Compound	Symmetry	Case	Method	Result
Rb$_2$AgVS$_4$	Fddd	-	r2SCAN+rVV10	formation energy -1.12 eV per atom
La3YFe4O12	Pm	at 300 K	r2SCAN+U	cubic forces at classical thermal displacements percent of harmonic 14; four phonon percent of heat carrying phonons scattering 6; tunnelling percent of conductivity 13
La$_2$CuTiO$_6$	P2$_1$/c	-	r2SCAN and HSE06	strongest infrared line 186 cm-1; strongest infrared line's intensity 1513 km/mol; total infrared intensity 12271 km/mol; highest polar longitudinal frequency 699 cm-1
uranium nitride chloride	P4/nmm	at 300 K	DFT-r2SCAN	frequency below which heat is carried (50%) 80 cm-1; frequency below which heat is carried (90%) 413 cm-1
SrCl$_2$·2H$_2$O	C2/c	-	r2SCAN+rVV10	rms displacement at 298 K (Sr, a) 0.199 Å; rms displacement at 298 K (Sr, b) 0.111 Å; rms displacement at 298 K (Sr, c) 0.110 Å; rms displacement at 298 K (O, a) 0.161 Å; rms displacement at 298 K (O, b) 0.132 Å; rms displacement at 298 K (O, c) 0.154 Å
ZnNiTiO$_4$	Imma	at 300 K	r2SCAN+U	cubic forces at classical thermal displacements percent of harmonic 17; four phonon percent of heat carrying phonons scattering 11; tunnelling percent of conductivity 5
Sc$_2$SiS	R$\bar{3}$m	negative charge carriers (e⁻)	HSE06 + spin-orbit coupling	Seebeck coefficient at 300 K (doping 1e+18 per cm³) -4 μV/K; Seebeck coefficient at 300 K (doping 1e+19 per cm³) -4 μV/K; Seebeck coefficient at 300 K (doping 1e+20 per cm³) -4 μV/K; Seebeck coefficient at 300 K (doping 1e+21 per cm³) -6 μV/K
Ca$_2$Ti$_3$O$_8$	C2/m	at 300 K	DFT-r2SCAN	frequency below which heat is carried (50%) 67 cm-1; frequency below which heat is carried (90%) 244 cm-1